Computed values

single W adatom on monolayer h-BN under 3% of biaxial tension by r²SCAN+rVV10 (remark: functionals disagree on its spin) → shortest interatomic distance to N at the equilibrium adsorption site (lowest in energy) 2.60 angstrom, Δz from the clean surface's topmost atom, at the most stable binding site 2.60 angstrom, net Bader charge at the lowest-energy adsorption site 0.11 e, magnitude of the adatom's Hirshfeld magnetic moment (spin only) at the lowest-energy site 5.48 Bohr magnetons
one In adatom on a θ-TaN(0001) slab whose next N layer is wholly NH by rev-vdW-DF2 (remark: an idealized termination) → shortest distance to an N atom at the transition state of the lowest-barrier hop 2.35 angstrom, height above the topmost atom of the clean surface at the saddle point of the lowest-barrier hop 0.89 angstrom, Bader charge at the saddle point for the most favorable hop 0.58 e, absolute Hirshfeld spin moment of the adatom at the saddle point of the easiest hop 0.00 Bohr magnetons